According to rev-vdW-DF2, removal of the CH₃C(O)CHC(CH₂)O ligand from adsorbed Cu(CH₃C(O)CHC(CH₂)O) on Cu(111) to form Cu* + CH₃C(O)CHC(CH₂)O* has a dTS(Cu-O), breaking bond of 2.58 Å, a TS imaginary mode frequency with a frozen slab (absolute value) of 46 cm-1, a q_ads(TS), net Bader charge of -0.83 e and a zero-point energy contribution to the forward activation barrier of -0.03 eV.
At the rev-vdW-DF2 level, the reaction Cu(acac)2* → Cu(acac)* + acac* on Al-terminated θ-CuAl2(001) precovered with 21.9 Cu per nm² (1.83 nm² cell, acac: acetylacetonate) (remark: the barrier may be far too high, as the path may not begin at the reactant's lowest pose; the surface itself rearranges; counts from the reactant's rearranged layer; the layer is metastable) shows a dTS(Cu-O), breaking bond of 2.56 Å, a TS imaginary mode frequency with a frozen slab (absolute value) of 48 cm-1, a q_ads(TS), net Bader charge of -0.95 e and a zero-point energy contribution to the forward activation barrier of 0.01 eV.